According to r²SCAN with a full core hole, the O atom (of those within 4 Å) whose 1s level changes most at an O vacancy (charge +2) in amorphous In-Ga-Zn-O (In:Ga:Zn = 1:3:2) (remark: such values missed their lab check; a learned potential made the glass; some sites include a lasting rearrangement of the glass) has a centroid of the O K-edge absorption (over 528 to 548 eV, with 1 eV broadening, calibrated to ZnO's measured peak, mean over the 3 sites where it's bonded to 1 In, 1 Ga and 1 Zn) of 538.39 eV, a centroid of the O K-edge absorption (over 528 to 548 eV, with 1 eV broadening, calibrated to ZnO's measured peak, mean over the 3 sites where it's bonded to 1 In, 1 Ga and 2 Zn) of 538.47 eV, a shift of the onset of the O K-edge absorption (relative to the same atom without the defect, mean over 33 sites) of -0.13 eV, a shift of the onset of the O K-edge absorption (relative to the same atom without the defect, lowest of 33 sites) of -1.27 eV, a shift of the onset of the O K-edge absorption (relative to the same atom without the defect, highest of 33 sites) of 0.81 eV and a scatter (1σ) of the shift of the onset of the O K-edge absorption (over 33 sites) of 0.55 eV.

According to r²SCAN with a full core hole, a random O atom in amorphous In-Ga-Zn-O (In:Ga:Zn = 2:3:1) (defect-free) (remark: such values missed their lab check; a learned potential made the glass) has a centroid of the O K-edge absorption (over 528 to 548 eV, with 1 eV broadening, calibrated to ZnO's measured peak, mean over the 4 sites where it's bonded to 1 In, 2 Ga and 1 Zn) of 538.49 eV and a centroid of the O K-edge absorption (over 528 to 548 eV, with 1 eV broadening, calibrated to ZnO's measured peak, mean over the 3 sites where it's bonded to 1 In, 1 Ga and 1 Zn) of 538.43 eV.